Calculated properties

| Compound | Symmetry | Functional | Density of states at the Fermi level [per eV per atom] |
|---|---|---|---|
| Rh5Zn4Ge | P4/mmm | DFT-r2SCAN | 0.33 |
| AgBi2F11 | No. 72 | DFT-r2SCAN | 0.13 |
| Y3MgAgAu2Ga2 | Amm2 | DFT-r2SCAN | 0.50 |
| CoZnSn | No. 63 | DFT-r2SCAN | 0.22 |
| Y2MgTe3 | No. 167 | r2SCAN+rVV10 | 0.38 |
| Pd5CuZn6 | No. 65 | DFT-r2SCAN | 0.23 |
| Sc4InN3 | No. 194 | DFT-r2SCAN | 0.24 |
| NaTl2CuF8 | No. 2 | r2SCAN+U | 0.11 |